DFT results

Compound; Case; Method; Remark; Quadrupole coupling C_Q of ¹⁷O [MHz]
low-density a-InGaZnO4 (ρ = 5.53 g/cm³); "O atom (bonded to 1 In, 1 Ga and 1 Zn; 2.75 Å from the defect) at interstitial H (charge +1; as a hydroxyl; nearest metals In at 2.6 Å, Ga at 2.6 Å, In at 3.0 Å, Ga at 3.0 Å and Zn at 3.5 Å)"; LAK on r²SCAN geometries; "such values missed their lab check; a learned potential made the glass; includes a lasting rearrangement of the glass"; 4.67